LaCoBeP2 in I-4m2 / r2SCAN / electrical resistivity due to phonon scattering at 300 K in the direction of highest conductivity, calculated with r²SCAN: 40.51 uOhm cm / r2SCAN electrical resistivity anisotropy ratio (max/min): 1.43 / Ziman resistivity ρ_e-ph at T = 77 K (r²SCAN): 6.85 uOhm cm / temperature coefficient of the phonon-limited resistivity at 300 K: 0.37 % per K / Drude relaxation time at 300 K (r2SCAN): 7.1 fs / plasma energy ħω_p (r2SCAN): 3.90 eV